Simulation summary

Compound  System  Functional  Remark  ⟨E⟩ − E_VBM of the lowest majority-spin Nb d conduction-band level [eV]  E_min(Nb d, majority spin, CB) − E_VBM [eV]  Lowest majority-spin Nb d CB resonance, upper edge above Ev [eV]  Occupancy of the lowest majority-spin Nb d resonance in the conduction band [%]  PDOS weight on Nb of the lowest majority-spin Nb-d conduction-band level [%]
rutile GeO2 (P42/mnm) with Nb on 4.17% of the Ge sites (1.5×10²¹ cm⁻³)  periodic array of neutral dopants, at the undoped r2SCAN lattice, no spin-orbit coupling  HSE06 on r2SCAN geometries  not checked against measurements  5.22  5.16  5.29  0.0  71